MgNbRu2 (P4/mmm) / DFT-r2SCAN / interband ε2 (3 eV) 33 / interband ε2 (5 eV) 8.4
Rh5Ti4Zr (No. 123) / DFT-r2SCAN / interband ε2 (0.5 eV) 72 / interband ε2 (0.75 eV) 60 / interband ε2 (1 eV) 30 / interband ε2 (1.25 eV) 22 / interband ε2 (1.5 eV) 22 / interband ε2 (2 eV) 15
AuMg8 (No. 139) / DFT-r2SCAN / interband ε2 (3 eV) 3.3 / interband ε2 (5 eV) 0.93
YCa2Se3 (No. 71) / r²SCAN+rVV10 / interband ε2 (3 eV) 0.46 / interband ε2 (5 eV) 6.4